Boltzmann equation in r2SCAN+rVV10, with P's mass set to 74.9 predicts that tetragonal P$_4$SiSnZn$_2$ (I$\bar{4}$) (temperature: 300, mass of: P, mass: 74.9) has a relative coherence contribution to the lattice thermal conductivity at 300 K (BTE, r2SCAN, one element's mass changed) of 0.40 %, a four-phonon contribution to the total scattering rate of heat-carrying phonons at 300 K with one element's mass modified (BTE, r2SCAN) of 7.4 %, a phonon mean free path at 50% cumulative lattice thermal conductivity at 300 K (BTE, r2SCAN, one element's mass changed) of 230.3 nm, a lattice thermal conductivity along the a axis at 300 K from the Boltzmann transport equation in r2SCAN with the atomic mass of one element changed of 21.17 W m-1 K-1, a κ$_L$ along b at 300 K (r2SCAN, phonon BTE, modified mass for one element) of 21.17 W m-1 K-1 and a κ$_L$ along c at 300 K (r2SCAN BTE, mass of one atomic species changed) of 20.20 W m-1 K-1.